Simulation summary

Calculations on the (100) surface of NbVB (space group #139) (film 9.9 angstroms in thickness) with DFT-LDA yield a density of states within about 0.2 eV of the Fermi level of 0.705 states/eV per atom.

With MS1, we obtain for the (100) surface of Cu$_2$AlBS$_4$ (space group #82) (film 5.1 angstroms in thickness) (remark: doubtful: the cells may differ in a second way, such as a distortion that only some of them made, so their differences needn't come from the stated change) an ionization potential of 5.26 eV.

Calculations on Ti$_4$GaGe$_7$ (space group #5) with DFT-LDA yield a density of states within about 0.4 eV of the Fermi level of 0.299 states/eV per atom.

With r²SCAN, we obtain for Sc$_5$GeSe$_2$S$_3$ (space group #12) a density of states within about 0.4 eV of the Fermi level of 0.230 states/eV per atom, a shear modulus (Hill average) of 55.11 GPa, a Young's modulus (Hill average) of 134.0 GPa, an energy of mixing from Sc5GeSe5 and Sc5GeS5 in the C2/m structure of 12.58 meV/atom, a Poisson's ratio (Hill average) of 0.216 and a longitudinal speed of sound in a polycrystal of 6.151 km/s.

Calculations on the (001) surface of ScSnTe (space group #129) (film 8.8 angstroms in thickness) with MGGAC yield a density of states within about 0.2 eV of the Fermi level of 0.638 states/eV per atom.

With HSE, we obtain for a neutral Y antisite on the Ir site (Y$_{\mathrm{Ir}}$) in SrYIr$_4$ (space group #216) (relative to the pure elements, supercell of 24 atoms) (remark: doubtful: it includes the strain energy of another functional's geometry) a formation energy of 1.08 eV.

With GGA-PBEsol, we obtain for AgCuAl$_4$ (space group #156) a density of states within about 0.4 eV of the Fermi level of 0.323 states/eV per atom.

Calculations on BeCdSn2P4 (space group I-4) with r²SCAN yield a hole mass (harmonic mean over directions) of 0.213 m_e, a shear modulus (Hill average) of 41.35 GPa, a Young's modulus (Hill average) of 104.1 GPa, an elastic constant C11 of 107.9 GPa, an elastic constant C12 of 53.06 GPa and an elastic constant C13 of 53.33 GPa.

With GGA-PBEsol, we obtain for the (100) surface of Be$_2$SnSiP$_4$ (space group #82) (film 13.1 angstroms in thickness) a surface energy of 1.18 J/m2.

Calculations on the (010) surface of Fe$_2$P$_2$O$_7$ (space group #14) (film 4.9 angstroms in thickness) with GAM (remark: doubtful: it includes the strain energy of another functional's geometry) yield a surface energy of 0.51 J/m2.

With HISS, we obtain for the (001) surface of HfCoSi (space group Pnma) (10.5 Å film) a work function of 3.58 eV.

Calculations on MgSc$_5$N$_6$ (space group #12) with GGA-PBEsol yield a formation energy of -1.77 eV/atom.

Calculations on a Ga-for-Hg substitution (Ga$_{\mathrm{Hg}}$) in Li$_2$HgBr$_4$ (space group #111) (1 out of 4) with HSE (remark: doubtful: it includes the strain energy of another functional's geometry) yield a substitution energy of 0.33 eV.

With rVV10, we obtain for a neutral vacant Cu site (Va$_{\mathrm{Cu}}$) (site 2 of 3) in Pt$_2$NiCu$_5$ (space group #55) (relative to the pure elements, supercell of 32 atoms) (remark: doubtful: it includes the strain energy of another functional's geometry) a formation energy of 0.83 eV.

With GGA-PBEsol, we obtain for Ir4P5N3 (space group P1) (remark: doubtful: the gap is so narrow that the bands may be inverted) an electron effective mass of 1.32 m_e.

Calculations on the (10-10) surface of MgScGa (space group P63/mmc) (16.4 Å film) with optB88-vdW yield a work function of 3.91 eV.

With HISS, we obtain for a Hf-for-W substitution (Hf$_{\mathrm{W}}$) (15-fold site) in W$_5$Si$_3$ (space group #15) (1 out of 20) a density of states within about 0.4 eV of the Fermi level of 0.349 states/eV per atom.

Calculations on Cr substituting for Mo (8-fold site) in Ta4W2Mo3 (space group P-3m1) (1 in 12) with r²SCAN yield a density of states within about 0.4 eV of the Fermi level of 0.625 states/eV per atom.

With HSE, we obtain for an As-for-Si substitution (As$_{\mathrm{Si}}$) (site 3 of 5) in VCoNi$_3$Si$_7$ (space group #38) (1 out of 14) a substitution energy of 0.99 eV.

With r²SCAN, we obtain for a Sc-for-Ti substitution (Sc$_{\mathrm{Ti}}$) (next to 8 Ru) in Ti$_3$Nb$_2$Ru$_6$Al (space group #25) (1 out of 6) (remark: doubtful: the average over energy may be far from the value at the Fermi level itself, and can even change the other way) a density of states within about 0.4 eV of the Fermi level of 0.327 states/eV per atom.

With PET-MAD-S 1.6 (machine-learned potential), we obtain for a neutral vacant Ir site (Va$_{\mathrm{Ir}}$) in Sc$_3$Ir$_2$Cu (space group #65) (relative to the pure elements, supercell of 24 atoms) a formation energy of 2.47 eV.

Calculations on the (11$\bar{2}$0) surface of rhombohedral La$_2$CoMnO$_6$ (film 10.9 angstroms in thickness) with GGA-PBEsol yield a density of states within about 0.2 eV of the Fermi level of 0.410 states/eV per atom, a spin polarisation near the Fermi level of -35.29 % and a largest spin moment on one atom of 2.881 μB.

With r²SCAN, we obtain for the (100) surface of Y3Cu2 (space group Cmmm) (8.9 Å film) a surface energy of 1.20 J/m2.

With HSE, we obtain for the (11$\bar{2}$0) surface of ordered Hf$_{0.5}$Ti$_{0.5}$N (space group #166) (film 6.2 angstroms in thickness) a work function of 2.98 eV.